Calculated properties

Formula, Case, Theory, Remark, Result
"2,2,6,6-tetramethyl-3,5-heptanedione (enol) adsorbed on TiN(111), with a full layer of O in the places of the next N, and H on one O in three", "intact molecule, surface coverage 0.62 nm^-2", r²SCAN+rVV10, an idealized termination, surface distortion energy 0.07 eV; E_def(adsorbate) 0.12 eV; interaction energy of the deformed adsorbate and surface -1.46 eV; nonlocal dispersion contribution to the adsorption energy -0.73 eV
"SiH3(NMe2) adsorbed on AlN(0001), with NH2 on three in four of the top Al atoms and NH3 on the rest", "intact molecule, surface coverage 1.00 nm^-2", r²SCAN+rVV10, the slab has an unscreened polarization field, surface distortion energy 0.04 eV; E_def(adsorbate) 0.02 eV; interaction energy of the deformed adsorbate and surface -0.58 eV; nonlocal dispersion contribution to the adsorption energy -0.31 eV
AlHMe2 adsorbed on α-quartz SiO2(0001) with 9.7 geminal silanols per nm², "intact molecule, surface coverage 0.70 nm^-2", r²SCAN+rVV10, -, surface distortion energy 0.43 eV; E_def(adsorbate) 0.29 eV; interaction energy of the deformed adsorbate and surface -1.95 eV; nonlocal dispersion contribution to the adsorption energy -0.24 eV
Si₂H₆ adsorbate on a hydroxylated TiO₂(001) anatase surface with a terminal OH coverage of 4.7 per nm², "intact molecule, surface coverage 0.78 nm^-2", r²SCAN+rVV10, "the real surface's reconstruction is left out; at best metastable, as a reacted form is lower in r2SCAN+rVV10", surface distortion energy 0.00 eV; E_def(adsorbate) 0.05 eV; interaction energy of the deformed adsorbate and surface -0.46 eV; nonlocal dispersion contribution to the adsorption energy -0.26 eV
adsorbed SiHCl₃ on Si(111):CH₃ with every surface Si site bearing one CH₃, "intact molecule, surface coverage 0.87 nm^-2", r²SCAN+rVV10, -, surface distortion energy 0.00 eV; E_def(adsorbate) 0.00 eV; interaction energy of the deformed adsorbate and surface -0.31 eV; nonlocal dispersion contribution to the adsorption energy -0.22 eV; change in vibrational zero-point energy (ZPE) due to adsorption 0.01 eV; highest-frequency harmonic mode of the adsorbate 2300 1/cm
HCl adsorbed on bare β-Si3N4(10-10), "coverage 0.76 per nm², intact", r²SCAN+rVV10, "at best metastable, as a reacted form is lower in r2SCAN+rVV10", surface distortion energy 0.19 eV; E_def(adsorbate) 0.01 eV; interaction energy of the deformed adsorbate and surface -0.86 eV; nonlocal dispersion contribution to the adsorption energy -0.12 eV; change in vibrational zero-point energy (ZPE) due to adsorption 0.06 eV; highest-frequency harmonic mode of the adsorbate 2758 1/cm
tBuCOOH adsorbed on amorphous Al2O3 with 7.2 OH per nm², "intact molecule, surface coverage 0.90 nm^-2", r²SCAN+rVV10, "one small patch, and a learned potential made the glass; the surface is metastable, as it has a lower form", surface distortion energy 0.57 eV; E_def(adsorbate) 0.19 eV; interaction energy of the deformed adsorbate and surface -2.32 eV; nonlocal dispersion contribution to the adsorption energy -0.33 eV
"MeNH2 adsorbed on fluorinated monoclinic HfO2(-111), with 18.3 F per nm²", "intact molecule, surface coverage 0.76 nm^-2", r²SCAN+rVV10, "the surface is metastable, as it has a lower form; a bond of the surface opens", surface distortion energy 0.67 eV; E_def(adsorbate) 0.03 eV; interaction energy of the deformed adsorbate and surface -2.35 eV; nonlocal dispersion contribution to the adsorption energy -0.28 eV
BuOH adsorbed on bare Ru(0001), "intact molecule, surface coverage 0.99 nm^-2", r²SCAN+rVV10, -, surface distortion energy 0.04 eV; E_def(adsorbate) 0.07 eV; interaction energy of the deformed adsorbate and surface -1.40 eV; nonlocal dispersion contribution to the adsorption energy -0.54 eV
CoCp(CO)2 adsorbed on a free sheet of graphene, "intact molecule, surface coverage 0.77 nm^-2", r²SCAN+rVV10, -, surface distortion energy 0.00 eV; E_def(adsorbate) 0.00 eV; interaction energy of the deformed adsorbate and surface -0.53 eV; nonlocal dispersion contribution to the adsorption energy -0.35 eV
"NiCp2 adsorbed on bare NiSi(010), in the setting Pnma, whose b is the shortest axis", "intact molecule, surface coverage 0.89 nm^-2", r²SCAN+rVV10, "partly dissociated, with a bond stretched by over 18%; the thin slab distorts; the surface is metastable, as it has a lower form", surface distortion energy 0.25 eV; E_def(adsorbate) 2.66 eV; interaction energy of the deformed adsorbate and surface -5.02 eV; nonlocal dispersion contribution to the adsorption energy -0.56 eV
"adsorbed PCl₃ on the hydroxylated (1̄11) surface of monoclinic ZrO₂, with 4.5 bridging OH groups per nm²", "intact molecule, surface coverage 0.75 nm^-2", r²SCAN+rVV10, "at best metastable, as a reacted form is lower in r2SCAN+rVV10", surface distortion energy 0.03 eV; E_def(adsorbate) 0.01 eV; interaction energy of the deformed adsorbate and surface -0.85 eV; nonlocal dispersion contribution to the adsorption energy -0.39 eV; change in vibrational zero-point energy (ZPE) due to adsorption 0.02 eV; highest-frequency harmonic mode of the adsorbate 489 1/cm